aqueous Sn-O scission with F⁻ as the etching species (Sn(OH)₃-OSn(OH)₃ cluster for SnO₂), microsolvated by 3 extra waters, 1 mol/L etchant, metal binds the entering ligand first by ωB97M-V/SMD//B3LYP-D4 (remark: this method missed its lab check; another path, with a much lower barrier, may be taken instead; the metal has fewer neighbors than in many solids, so may react far more easily than its film; the metal may hold too few waters; ωB97M-V's barriers on metals are below measured ones; forms with a further bridge, which can be much lower, were left out) → gas-phase ΔE_el part of the activation Gibbs energy at 25 °C 0.8 kJ mol⁻¹, contribution of implicit solvation to the free energy of activation at 25 °C 35.3 kJ mol⁻¹, ZPE correction to the activation free energy at 25 °C -0.4 kJ mol⁻¹, thermal enthalpy component of the free energy barrier at 25 °C 0.0 kJ mol⁻¹, entropy term (-TΔS) of the free energy barrier at 25 °C 0.1 kJ mol⁻¹
dissociation step *CHNC → *CH + *CN on the (111) facet of Rh by non-spin-polarized r²SCAN+rVV10//rev-vdW-DF2 (remark: the same calculation in rev-vdW-DF2 missed its lab check; these minima needn't be the lowest) → E_TS − E_min, with min the local minimum just before the transition state 0.584 eV, reverse barrier from the local minimum just after the transition state 1.378 eV
ScPtZn (space group Cmcm), r2SCAN structure, axes a < c < b by r²SCAN with spin–orbit coupling + Boltzmann transport with a constant mean free path (remark: the same calculation in r2SCAN missed its lab check; a component's sign depends on the scattering that is assumed) → ordinary low-field Hall coefficient R_H for B ∥ a at 295 K (negative for electrons) -0.519 ×10⁻¹⁰ m³/C, ordinary R_H at 295 K (H ∥ b, low-field limit, negative if electron-like) -0.554 ×10⁻¹⁰ m³/C, weak-field ordinary Hall constant at 295 K for a c-axis field (positive if hole-like) -1.77 ×10⁻¹⁰ m³/C, orientationally averaged weak-field ordinary Hall coefficient at 295 K -0.949 ×10⁻¹⁰ m³/C
aqueous half-reaction [Fe(CN)5(H2O)]²⁻ + e⁻ ⇌ [Fe(CN)5(H2O)]³⁻, ligand, in any protonation state: cyanide by PBE0-D3(BJ)/SMD//B3LYP-D4 with 12 explicit outer waters (remark: the method's mean absolute error on like measurements is 0.19 V; a species may have a lower form) → E°_red (vs. SHE) 0.38 V